First-principles data

When Ag on C's site in 3C-SiC in F-43m (charge +3, no free-carrier scattering) is calculated with r²SCAN + T-matrix and Boltzmann transport (remark: this method missed its lab check on dopants that give free carriers; the defect's scattering is probably a little low; rough, as it's largely extrapolated to long waves), the lattice part of the thermal conductivity at 300 K with 1 × 10²¹ defects per cm³ is 48.6 W/m·K.
We ran PBEsol (partly with r²SCAN force constants) + T-matrix and Boltzmann transport on Cl at a substitutional site (ClC) in diamond (carbon) (defects of charge +1 at 1 × 10²⁰ cm⁻³, no scattering by free electrons or holes) (remark: the same calculation in r2SCAN missed its lab check on dopants that give free carriers; from a small supercell, whose images affect the defect strongly; the force constants are rough) and found that its LTC at 300 K with the defect modelled solely by its mass difference ΔM is 892 W/m·K and its lattice thermal conductivity at 300 K with defect scattering from force-constant changes only is 517 W/m·K.
We ran HSE06 (partly with r²SCAN force constants) + T-matrix and Boltzmann transport on a substitutional P impurity at the N site (PN) in aluminum nitride (uncharged defects, mean over crystal directions) (remark: the same calculation in r2SCAN missed its lab check) and found that its phonon thermal conductivity at 300 K and a defect density of 1 × 10¹⁷ cm⁻³ is 340 W/m·K, its κ_ph (T = 300 K, n_def = 1 × 10¹⁸ cm⁻³) is 334 W/m·K, its phonon thermal conductivity at 300 K and a defect density of 1 × 10¹⁹ cm⁻³ is 296 W/m·K, its phononic thermal conductivity at 300 K with 1 × 10²⁰ defects per cubic centimeter is 185 W/m·K and its lattice part of the thermal conductivity at 300 K with 1 × 10²¹ defects per cm³ is 78.0 W/m·K.
When a substitutional Si impurity at the In site (SiIn) in rhombohedral indium gallium zinc oxide in R3m (ordered structure, charge state +1, phonon-carrier scattering neglected, defect concentration 1×10²⁰ cm⁻³, directionally averaged) is calculated with PBEsol (partly with r²SCAN force constants) + T-matrix and Boltzmann transport (remark: the same calculation in r2SCAN missed its lab check on dopants that give free carriers; the real, disordered material conducts heat much less well), the LTC at 300 K with the defect modelled solely by its mass difference ΔM is 21.7 W/m·K.